DFT results

N on O's site with added H near the interface of amorphous SiO2 on amorphous InGaZnO4 (model 2), within non-crystalline InGaZnO4, 3.5 Å from interface no. 2 by TASK (remark: one site in one model; shallow levels aren't counted; the passivant doesn't stay bonded at the defect; includes a wider rearrangement of the stack; a charge that is stable in HSE06 wasn't tried in r2SCAN; its depth differs with its charge) → stable charge state at the VBM of amorphous InGaZnO4 4 e, equilibrium defect charge in the n-type limit, E_F = E_C of amorphous InGaZnO4 0.00 e